DFT results

Within transition-state theory on r2SCAN+rVV10, the reaction O-H* + SnCl4 → O-SnCl3* + HCl on methylated amorphous SiO2 (a model of SiOCH), with 2.8 Si-CH3 and 1.4 OH per nm² (1.45 nm² cell, gas at 10 Pa) (remark: this method missed its lab check on sticking probabilities; one patch of a glass that a learned potential made; the slab may have a lower form) is found to have an activation energy for reaction out of the adsorbed state from the Arrhenius equation at 250 °C of 0.66 eV, a log10 A (s⁻¹), reaction from the adsorbed state, 250 °C of 12.5, a log k (base 10, k in s⁻¹) for the surface reaction from the adsorbed state at 250 °C of 6.2, a log10 of the back-reaction rate constant in s⁻¹ at 250 °C of 9.7 and a log10 of the reaction probability at 250 °C of -6.1.